Simulation summary

PBEsol ΔSCF on r2SCAN+rVV10 geometries gives a surface Hf atom (bonded to 6 O, and to N of the adsorbate; 1.4 Å below the adsorbate-free surface's top heavy atom) beside intact adsorbed Zr(NMe2)4 on amorphous HfO2 with 6.7 OH per nm² (coverage 0.84 per nm²) (remark: its lab check passed, but had no case like this; one small patch, and a learned potential made the glass; at best metastable, as a reacted form is lower; a bond of the surface opens; less sure for a transition metal in a compound) a ΔE_B(Hf 4f7/2) relative to the substrate line of 0.47 eV.